Bi4PO4Cl (C2/m) by DFT (PBE) => a 12.60 Å, b-axis lattice constant 3.880 Å, unit-cell parameter c 8.140 Å, density ρ 8.241 g/cm3, average nearest-neighbour interatomic distance 2.399 Å, ∠(a, c) of the conventional cell 102.0 deg